Computed values

Calculations on Cr₃W₃Os₂S₈ (space group P1) with MACE-MPA-0 (machine-learned potential) yield an elastic Debye temperature of 298.1 K.